First-principles data

| compound | case | functional | remark | result |
|---|---|---|---|---|
| the aqueous oxidation of the Ge-Si bond of Ge(SiH3)(OH)2-SiH3 (a cluster model of SiGe) by H2O2 | 3 further explicit waters, etchant at 1 mol/L, a second alternative to the lowest path found, multistep oxidation | ωB97M-V/C-PCM//B3LYP-D4 | this method missed its lab check; ωB97M-V's barriers for Ge and SiGe are far above those from measured etch rates | Gibbs free energy of activation ΔG‡ at 25 °C for the greatest climb from the reactants or any previously reached minimum 90.3 kJ mol⁻¹ |
| Sn–O bond-breaking reaction of HF with the Sn(CH3)(OH)2-OSn(OH)2CH3 cluster (Sn-oxo photoresist model) in water | 3 addl. explicit H2O, 1 M etchant, alt. path (not lowest found), ligand association at the metal first | LC-ωPBE-D3(BJ)/SMD//B3LYP-D4 | this method missed its lab check; rough, as a constrained structure stands in for a saddle; the metal has fewer neighbors than in many solids, so may react far more easily than its film; the metal may hold too few waters; ωB97M-V's barriers on metals are below measured ones; forms with a further bridge, which can be much lower, were left out | Gibbs free energy of activation ΔG‡ at 25 °C for the greatest climb from the reactants or any previously reached minimum 49.5 kJ mol⁻¹ |
| splitting of the Si–N linkage of Si(OSiH3)2(NH2)-NHSiH3 (a molecular model of silicon oxynitride) by the F⁻ anion in aqueous media | 3 additional explicit waters, etchant concentration 1 mol/L, associative mechanism, alternative to the lowest-energy path located | ωB97M-V/SMD//B3LYP-D4 | this method missed its lab check; ωB97M-V's Si-N barriers are far below those from measured etch rates | Gibbs free energy of activation ΔG‡ at 25 °C for the greatest climb from the reactants or any previously reached minimum 86.6 kJ mol⁻¹ |
| reaction SiH(SiH3)(OH)-SiH3 + OH⁻ (Si-Si cleavage, aqueous, Si cluster model) | plus 3 explicit H2O, etchant conc. 1 M, proceeding associatively | PBE0-D3(BJ)/SMD//B3LYP-D4 | this method missed its lab check | Gibbs free energy of activation ΔG‡ at 25 °C for the greatest climb from the reactants or any previously reached minimum 55.7 kJ mol⁻¹; log10(k_Eyring/s⁻¹) per bond at 25 °C with 1 mol/L etchant 3.0 |